{"compound": "Hf2ZrC3", "space_group": "P-3m1", "system": "W substituting for Zr, 1 in 4", "method": "TPSS", "remark": "doubtful: it includes the strain energy of another functional's geometry", "ΔE_sub [eV]": 1.89}
{"compound": "NbN", "system": "(11-20) surface slab, thickness ≈ 9 Å", "method": "DFT-LDA", "calculated Eg [eV]": 0.00}
{"compound": "(11-20) Ca2SbCl surface", "space_group": "P3m1, No. 156", "system": "11.4-Å-thick slab", "method": "DFT-LDA", "calculated Eg [eV]": 1.10}
{"compound": "B4P3N", "system": "2D sheet", "method": "HSE06 hybrid DFT", "calculated Eg [eV]": 2.16}